Computed values

crystal; symmetry; case; functional; remark; result
Sr2NH; R-3m; +2.4% uniaxial strain along [11-20], other dimensions held; GGA-PBEsol; -; "nearest-neighbor distance averaged over all atoms 2.621 Å; minimum first-shell distance around N 2.560 Å; longest N bond length in the first coordination shell 2.591 Å"
sphalerite ZnSe; -; ε_biax = +2.25% in the (001) plane, all other strains zero; GGA-PBEsol; -; "nearest-neighbor distance averaged over all atoms 2.475 Å; minimum first-shell distance around Se 2.475 Å; longest Se bond length in the first coordination shell 2.475 Å"
hexagonal La2O3; P-3m1; -3.6% uniaxial strain along [0001], other dimensions held; GGA-PBEsol; -; "nearest-neighbor distance averaged over all atoms 2.407 Å; minimum first-shell distance around O 2.344 Å; longest O bond length in the first coordination shell 2.660 Å"
Ge₃Si; P-4m2; +4.5% strain along [001], no Poisson relaxation; r²SCAN; -; "nearest-neighbor distance averaged over all atoms 2.456 Å; minimum first-shell distance around Si 2.446 Å; longest Si bond length in the first coordination shell 2.446 Å"
MoAg; P4/nmm; on the lattice of ZrAg; GGA-PBEsol; -; "nearest-neighbor distance averaged over all atoms 2.808 Å; mean distance between the molybdenum site and the 14 closest atoms 3.092 Å"
GaScYN₃; P3m1; ε_biax = -2.25% in the (0001) plane, all other strains zero; GGA-PBEsol; -; "nearest-neighbor distance averaged over all atoms 2.201 Å; minimum first-shell distance around Ga 2.146 Å; longest Ga bond length in the first coordination shell 2.172 Å"
SnS; Fm-3m; constrained to the PbS lattice; r²SCAN; -; "nearest-neighbor distance averaged over all atoms 2.987 Å; mean distance between the tin site and the 6 closest atoms 2.987 Å"
Al2S3; Cc; on the lattice of Ga2S3; GGA-PBEsol; doubtful; "nearest-neighbor distance averaged over all atoms 2.226 Å; mean distance between the aluminum site and the 4 closest atoms 2.271 Å"
VNbC; P3m1; on the lattice of TaNbC; GGA-PBEsol; -; "nearest-neighbor distance averaged over all atoms 2.128 Å; mean distance between the vanadium site and the 3 closest atoms 2.085 Å"
YC₆; Pm-3m; -; r²SCAN; -; "nearest-neighbor distance averaged over all atoms 1.536 Å; a 4.058 Å"
AuScO₂; P6₃/mmc; constrained to the ScAgO₂ lattice; GGA-PBEsol; -; nearest-neighbor distance averaged over all atoms 2.062 Å
RbO3I; R3m; -; r²SCAN; doubtful; "nearest-neighbor distance averaged over all atoms 2.071 Å; mean distance between the iodine site and the 3 closest atoms 1.816 Å"
Pd; Fm-3m; +2.25% biaxial strain in the (001) plane, other dimensions held; GGA-PBEsol; -; "nearest-neighbor distance averaged over all atoms 2.771 Å; minimum first-shell distance around Pd 2.771 Å; longest Pd bond length in the first coordination shell 2.802 Å"
CuTi; P4/nmm; constrained to the TiAu lattice; GGA-PBEsol; -; "nearest-neighbor distance averaged over all atoms 2.726 Å; mean distance between the copper site and the 14 closest atoms 2.932 Å"
SrSi; Cmcm; constrained to the CaSi lattice; GGA-PBEsol; -; "nearest-neighbor distance averaged over all atoms 2.727 Å; mean distance between the strontium site and the 15 closest atoms 3.440 Å"
Li2CN2; I4/mmm; +3.6% shear strain between [100] and [001]; GGA-PBEsol; -; "nearest-neighbor distance averaged over all atoms 1.563 Å; minimum first-shell distance around N 1.235 Å; longest N bond length in the first coordination shell 1.235 Å"
Zn₅Ca; P6/mmm; constrained to the YZn₅ lattice; GGA-PBEsol; -; "nearest-neighbor distance averaged over all atoms 2.632 Å; mean distance between the calcium site and the 18 closest atoms 3.224 Å"
TaSb₂; C2/m; constrained to the TaAs₂ lattice; GGA-PBEsol; -; "nearest-neighbor distance averaged over all atoms 2.614 Å; avg. 1NN shell distance (Sb site) 2.703 Å"
ZrB₂; P6/mmm; constrained to the TaB₂ lattice; GGA-PBEsol; -; "nearest-neighbor distance averaged over all atoms 1.996 Å; mean distance between the zirconium site and the 12 closest atoms 2.423 Å"
defect chalcopyrite HgGa2S4; I-4; -; GGA-PBEsol; doubtful; nearest-neighbor distance averaged over all atoms 2.322 Å
zinc-blende BeSe; F-43m; -2.25% biaxial strain in the (001) plane, other dimensions held; GGA-PBEsol; -; "nearest-neighbor distance averaged over all atoms 2.185 Å; minimum first-shell distance around Se 2.185 Å; longest Se bond length in the first coordination shell 2.185 Å"
In₂BAs₃; I-4m2; constrained to the Ga₂BAs₃ lattice; GGA-PBEsol; -; "nearest-neighbor distance averaged over all atoms 2.286 Å; mean distance between the indium site and the 4 closest atoms 2.465 Å"
Nb₂VCN₂; I4/mmm; constrained to the ZrNb₂CN₂ lattice; r²SCAN; -; "nearest-neighbor distance averaged over all atoms 2.122 Å; mean distance between the vanadium site and the 6 closest atoms 2.242 Å"
SnAl₂; Fm-3m; constrained to the Mg₂Sn lattice; r²SCAN; -; "nearest-neighbor distance averaged over all atoms 2.928 Å; mean distance between the aluminum site and the 4 closest atoms 2.928 Å"
VTiC₂; P4/mmm; constrained to the TiNbC₂ lattice; GGA-PBEsol; -; "nearest-neighbor distance averaged over all atoms 2.187 Å; mean distance between the vanadium site and the 6 closest atoms 2.190 Å"
BN; F-43m; +1% biaxial strain in the (001) plane, other dimensions held; GGA-PBEsol; -; "nearest-neighbor distance averaged over all atoms 1.572 Å; minimum first-shell distance around N 1.572 Å; longest N bond length in the first coordination shell 1.572 Å"
Nb₂TaVC₄; I-4m2; constrained to the HfTaNb₂C₄ lattice; GGA-PBEsol; -; "nearest-neighbor distance averaged over all atoms 2.220 Å; mean distance between the vanadium site and the 6 closest atoms 2.229 Å"
hcp Y; P63/mmc; +1.5% biaxial strain in the (11-20) plane, other dimensions held; GGA-PBEsol; -; "nearest-neighbor distance averaged over all atoms 3.528 Å; minimum first-shell distance around Y 3.528 Å; longest Y bond length in the first coordination shell 3.638 Å"
B32 GaLi; -; under biaxial strain of -3% in the (001) plane; GGA-PBEsol; doubtful; "nearest-neighbor distance averaged over all atoms 2.641 Å; minimum first-shell distance around Ga 2.641 Å; longest Ga bond length in the first coordination shell 2.641 Å"
InTi₂C MAX phase; -; ε_biax = +2% in the (0001) plane, all other strains zero; GGA-PBEsol; -; "nearest-neighbor distance averaged over all atoms 2.356 Å; minimum first-shell distance around Ti 2.131 Å; longest Ti bond length in the first coordination shell 2.131 Å"
AlCu₂Ru; P-3m1; constrained to the AgCu₂Al lattice; GGA-PBEsol; -; "nearest-neighbor distance averaged over all atoms 2.613 Å; mean distance between the ruthenium site and the 12 closest atoms 2.700 Å"
TaInSr₂O₆; I4/m; constrained to the Sr₂GaTaO₆ lattice; GGA-PBEsol; -; "nearest-neighbor distance averaged over all atoms 2.058 Å; mean distance between the indium site and the 6 closest atoms 2.069 Å"